orthorhombic MoMnBO4 in Pnma by r²SCAN+U -> shear modulus μ 71 GPa, Young modulus 186 GPa
WO3 in P-421c by hybrid DFT (HSE06) -> calculated band gap 2.86 eV [observed: WO3 (monoclinic, P21/c): band gap 2.8 eV]